According to r²SCAN+rVV10, orthorhombic LaGaO3 (100) with a tetragonal MgF2 (100) overlayer has a work of interfacial separation of 1.65 J/m^2, a shortest film–substrate distance of 1.95 Å and an interface dipole of 1.34 eV.
According to r2SCAN, the YAs/BeTe (110) interface has an interfacial energy γ of -0.200 J/m^2.
According to r²SCAN+rVV10 with HSE06 band edges, tetragonal TiSb2 (101) on a cubic BP (110) substrate (remark: this method failed a lab check: a barrier's change between two metals on one substrate) has a Schottky barrier to the conduction band of 1.03 eV and a Schottky barrier to the valence band of 0.922 eV.
At the r2SCAN level, the (215) surface plane of tetragonal NbW9 [P4/mmm, tetragonal] shows a γ_surf of 3.63 J/m^2.
At the r²SCAN+rVV10 with HSE06 band edges level, Pm-3m NdCd(110) on F-43m BeTe(110) (remark: this method failed a lab check: a barrier's change between two metals on one substrate; 4f levels left out) shows a Schottky barrier to the conduction band of 1.01 eV and a Schottky barrier to the valence band of 1.38 eV.
At the r2SCAN level, the HfSiO4–TiN interface (remark: a learned potential made the glass) shows a vacuum WF of the gate electrode with the dielectric removed of 3.10 eV and a work of separation with slabs frozen at the interface geometry of 1.85 J/m^2.
At the HSE06 with r²SCAN's spin-orbit shift level, the 2D heterostructure TiNBr/InSe shows a theoretical band gap of the bottom layer of 2.39 eV and a theoretical band gap of the top layer of 1.60 eV.
According to an estimate of the branch point (r²SCAN), BiMgZnInO6 [R3] has a charge neutrality level above the VBM of 2.75 eV.
According to DD-RSH-CAM with spin-orbit coupling, hexagonal LuScO3 [P6_3cm, hexagonal] has a theoretical E_g of 6.27 eV.
According to r²SCAN+rVV10, cubic BaSnO3 (110) with a cubic Nb3Al2C (110) overlayer (remark: this method failed a lab check: work of separation) has a work of interfacial separation of 3.20 J/m^2.
At the r²SCAN+rVV10 with HSE06 band edges level, the rhombohedral MgCN2 (01-12)/monoclinic TaON (100) interface shows a barrier height for holes going from the film to the substrate of 0.404 eV and a barrier height for electrons going from the substrate to the film of 2.35 eV.
At the r²SCAN+rVV10 level, hexagonal GaN (10-10) with a cubic PrMg2 (111) overlayer (remark: this method failed a lab check: work of separation) shows a work of interfacial separation of 2.70 J/m^2.
According to r²SCAN+rVV10, orthorhombic Sr2Ta2O7 (010) with a W (110) (Pm-3n) overlayer has a shortest film–substrate distance of 2.01 Å and an interface dipole of 1.49 eV.
At the r²SCAN+rVV10 level, Fm-3m TiC(100) on I4/mmm TiH2(112) shows a work of interfacial separation of 3.01 J/m^2, a shortest film–substrate distance of 2.06 Å and a work function of the film minus that of the substrate of 1.24 eV.
According to r²SCAN+rVV10 with HSE06 band edges, P63/mmc Cr2AlC(0001) on F-43m AlSb(111)B, fit 2 (remark: this method failed a lab check: a barrier's change between two metals on one substrate) has a Schottky barrier to the conduction band of 1.11 eV and a Schottky barrier to the valence band of 0.441 eV.
According to r²SCAN+rVV10, cubic BaSnO3 (110) with an orthorhombic Ag2O3 (010) overlayer has a work of interfacial separation of 1.62 J/m^2, a shortest film–substrate distance of 1.98 Å and an interface dipole of 0.360 eV.
According to r²SCAN+rVV10 with HSE06 band edges, cubic Pt (111) on a rhombohedral B6As (10-11) substrate, lattice match 2 (remark: this method failed a lab check: a barrier's change between two metals on one substrate) has a Schottky barrier to the conduction band of 1.96 eV and a Schottky barrier to the valence band of 1.43 eV.
At the r²SCAN+rVV10 level, cubic HgF2 (111) with a tetragonal TiAl (001) overlayer shows a shortest film–substrate distance of 1.89 Å and an interface dipole of -1.70 eV.
At the r²SCAN+rVV10 level, cubic CaO (100) with a cubic Pd (111) overlayer (remark: this method failed a lab check: work of separation) shows a work of interfacial separation of 1.27 J/m^2.
According to r²SCAN+rVV10 with HSE06 band edges, monoclinic Pd5B2 (100) on a cubic K2Te (111) substrate (remark: this method failed a lab check: a barrier's change between two metals on one substrate) has a Schottky barrier to the conduction band of 0.829 eV and a Schottky barrier to the valence band of 1.95 eV.
According to r²SCAN+rVV10 with HSE06 band edges, F-43m ZnS(100) on P63mc GaN(11-20) has a barrier height for holes going from the film to the substrate of -0.305 eV and a barrier height for electrons going from the substrate to the film of -0.100 eV.
At the r²SCAN+rVV10 level, cubic BAs (110) with a monoclinic Pd5B2 (100) overlayer (remark: this method failed a lab check: work of separation) shows a work of interfacial separation of 2.20 J/m^2.
According to r²SCAN+rVV10, orthorhombic Cu3Al (001) with a tetragonal NbPd3 (112) overlayer has a work of interfacial separation of 3.64 J/m^2, a shortest film–substrate distance of 2.43 Å and a work function of the film minus that of the substrate of 0.290 eV.
At the r²SCAN+rVV10 with HSE06 band edges level, the tetragonal Bi2O2Se (101)/tetragonal Bi2O2Te (101) interface shows a barrier height for holes going from the film to the substrate of -0.785 eV and a barrier height for electrons going from the substrate to the film of -0.0380 eV.